{"formula": "hexagonal FeIrRh6", "sg": "P-6m2, no. 187", "case": "SL with (m, n) = (1, 1)", "xc": "PBEsol", "E_f [eV atom⁻¹]": -0.02}
{"formula": "rhombohedral Al3CoNi2Pt2", "sg": "R3m, no. 160", "xc": "MACE-MPA-0 (machine-learned potential)", "E_f [eV atom⁻¹]": -0.63}
{"formula": "tetragonal CuDyOSe", "sg": "P4/nmm, no. 129", "xc": "PBEsol", "E_f [eV atom⁻¹]": -1.95}
{"formula": "FeNiZn4CdAg", "sg": "Pmm2", "case": "2 + 2 superlattice", "xc": "r²SCAN", "remark": "doubtful: it includes the strain energy of another functional's geometry", "E_f [eV atom⁻¹]": 0.06}
{"formula": "tetragonal MnTiW", "sg": "I4mm, no. 107", "xc": "HSE06", "E_f [eV atom⁻¹]": 0.36}
{"formula": "orthorhombic HfIr2Ti", "sg": "Pmma, no. 51", "case": "SL with (m, n) = (4, 4)", "xc": "SevenNet-l3i5 (machine-learned potential)", "E_f [eV atom⁻¹]": -0.88}
{"formula": "orthorhombic Ir2Sb2TaY", "sg": "Pmn2_1, no. 31", "xc": "r2SCAN+rVV10", "remark": "doubtful: it includes the strain energy of another functional's geometry", "E_f [eV atom⁻¹]": -0.88}
{"formula": "orthorhombic HfNZnZr", "sg": "Amm2, no. 38", "case": "SL with (m, n) = (1, 1)", "xc": "r²SCAN", "E_f [eV atom⁻¹]": -1.12}
{"formula": "A15 Mo3Sn", "xc": "TPSS", "remark": "doubtful: it includes the strain energy of another functional's geometry", "E_f [eV atom⁻¹]": 0.01}
{"formula": "orthorhombic HfPdSi", "sg": "Pnma, no. 62", "xc": "PBEsol", "E_f [eV atom⁻¹]": -1.03}
{"formula": "orthorhombic GeSi3Sr4", "sg": "Pmm2, no. 25", "xc": "WC", "remark": "doubtful: it includes the strain energy of another functional's geometry", "E_f [eV atom⁻¹]": -0.63}
{"formula": "orthorhombic IrPtW2", "sg": "Pmm2, no. 25", "case": "SL with (m, n) = (1, 1)", "xc": "LAK", "E_f [eV atom⁻¹]": -0.26}
{"formula": "tetragonal C4Cu2KRb", "sg": "P-4m2, no. 115", "case": "SL with (m, n) = (1, 1)", "xc": "PBEsol", "E_f [eV atom⁻¹]": 0.38}
{"formula": "tetragonal Co2IrPtZr8", "sg": "P422, no. 89", "case": "SL with (m, n) = (1, 1)", "xc": "PBEsol", "E_f [eV atom⁻¹]": -0.49}
{"formula": "HfTiRhAu3", "sg": "P4mm", "case": "1 + 1 superlattice", "xc": "r²SCAN", "E_f [eV atom⁻¹]": -0.66}
{"formula": "orthorhombic In2LaRh", "sg": "Cmcm, no. 63", "xc": "PBEsol", "E_f [eV atom⁻¹]": -0.68}